First-principles data

We ran r²SCAN on NaSr$_2$Ge$_2$ (space group P4/mbm) (spin-orbit: if heavy) and found that its phonon-limited resistivity along the most conductive direction at room temperature is 26.39 μΩ·cm, its resistivity anisotropy ρ$_{max}$/ρ$_{min}$ is 1.70, its phonon contribution to the resistivity at 77 K from Ziman's formula with the r2SCAN functional and any spin-orbit coupling (SOC) correction is 7.20 μΩ·cm, its d ln ρ$_e$-ph/dT at room temperature (r2SCAN, SOC-corrected where applicable) is 0.347 % per K, its electron Drude lifetime τ$_D$ at room temperature from r2SCAN, with spin–orbit correction if any is 17.1 fs and its ω$_p$ (r2SCAN + SOC correction, if any) is 2.81 eV.
When the Ta$_5$VRe$_4$ (1 0 5) surface (space group P4/mmm) is calculated with r²SCAN, the specific surface energy is 3.21 J/m2.
When Ta2AsTe (space group P-6m2) is calculated with r²SCAN, the mean atomic volume is 19.3 Å3/atom.
We ran HSE06 on AlGe$_8$Sb (space group R3m) and found that its calculated minimum direct energy gap is 0.31 eV.
When RbBaTiTaO$_6$ (space group Cmc2$_1$) is calculated with r²SCAN, the high-frequency dielectric constant ε$_∞$ is 4.70, the minimum optical phonon frequency at q = 0 is 25 cm^-1, the highest optical phonon frequency for q → 0 including the nonanalytic term is 847 cm^-1 and the mean wavenumber of the polar vibrational modes is 90 cm^-1.
We ran r²SCAN on the ZnAl$_3$ (2 2 1) surface (space group Pm$\bar{3}$m) and found that its work function Φ is 4.09 eV.
We ran r²SCAN+rVV10 on V2I5Br (space group Pmmn) and found that its D$_{calc}$ is 4.97 g cm⁻³, its energy relative to the most stable decomposition products is 21 meV/atom and its cohesive energy E$_c$ is 3.08 eV per atom.
We ran BSE on r²SCAN on (CF$_4$)(SF$_4$) (space group Cmc2$_1$) (element: S) and found that its E$_{CBM}$ − E$_{peak}$ for the first S K-edge XANES peak (BSE) is 8.2 eV and its linear dichroism in S K-edge XAS is 1.95 Mb.
We ran r²SCAN on half-Heusler ZrRuTe (temperature: 900, carriers: holes, doping: 19) and found that its AMSET-calculated p-type mobility at 900 K along the axis with the second-highest mobility is 13 cm²/(V s), its Fröhlich scattering fraction for holes in the impurity-free crystal at 900 K is 94 %, its inverse hole lifetime due to polar phonons in the impurity-free crystal at 900 K is 136.8 per ps, its hole drift mobility μ computed using AMSET at a carrier density of 10¹⁹ cm⁻³ and 900 K is 12 cm²/(V s), its p-type conductivity at p = 10¹⁹ cm⁻³ and 900 K (AMSET) is 20 S/cm and its maximum p-type power factor along the best axis at 900 K from AMSET is 84.2 μW/(cm K²).
We ran HSE06 on PtGeTe (space group Pca2$_1$) and found that its calculated minimum direct energy gap is 0.81 eV.
When Li$_6$BeO$_4$ (space group P4$_2$/nmc) is calculated with r²SCAN, the fraction of the positive contribution to thermal expansion canceled by modes with negative Grüneisen parameters at room temperature (r2SCAN) is 0.00 %, the fully quasi-harmonic mean linear thermal expansivity at room temperature computed with r2SCAN is 16.9 10⁻⁶/K and the thermal expansion mismatch (r2SCAN mean α$_L$ at room temperature vs. 17 × 10⁻⁶/K) is 1.0 10⁻⁶/K.
We ran r²SCAN on BaMgSn (space group P4/nmm) and found that its mean atomic volume is 33.2 Å3/atom.